{"formula": "HfZrSn2Se8", "sg": "C2", "case": "-2% biaxial strain in the (010) plane", "xc": "GGA-PBEsol", "energy relative to the unstrained cell [meV/atom]": 1.125, "mean in-plane stress, positive in tension [GPa]": -0.254}
{"formula": "orthorhombic WGeSi", "sg": "Cmcm", "case": "ε = +1.6% along [100], all other strain components zero", "xc": "DFT-LDA", "energy relative to the unstrained cell [meV/atom]": 4.909, "uniaxial stress, positive in tension [GPa]": 7.017}
{"formula": "Pb2NbTiO6", "sg": "P4/mmm", "case": "+3.6% biaxial strain in the (110) plane", "xc": "DFT-LDA", "remark": "doubtful", "energy relative to the unstrained cell [meV/atom]": 27.08}
{"formula": "tetragonal Ba2ZrTiO6", "sg": "P4/mmm", "case": "under uniaxial strain of -1.6% in the [001] direction", "xc": "rigid-ion Morse (force field)", "energy relative to the unstrained cell [meV/atom]": 2.944, "uniaxial stress, positive in tension [GPa]": -4.394}
{"formula": "SnOS", "sg": "P213", "case": "+3% uniaxial strain along [110]", "xc": "B3LYP", "remark": "doubtful: it includes the strain energy of another functional's geometry", "energy relative to the unstrained cell [meV/atom]": -0.181}
{"formula": "WMoSe4", "case": "sheet, +3.6% uniaxial strain in its plane, at right angles to a shortest lattice vector", "xc": "GGA-PBEsol", "energy relative to the unstrained cell [meV/atom]": 13.32, "uniaxial stress, positive in tension [N/m]": 3.838}
{"formula": "LuSc5Ta2O14", "sg": "C2", "case": "+3.6% biaxial strain in the (001) plane, other dimensions held", "xc": "GGA-PBEsol", "energy relative to the unstrained cell [meV/atom]": 27.69, "mean in-plane stress, positive in tension [GPa]": 10.03}
{"formula": "orthorhombic barium plumbate", "case": "under biaxial strain of +2.4% in the (001) plane", "xc": "GGA-PBE", "remark": "doubtful", "energy relative to the unstrained cell [meV/atom]": 9.155}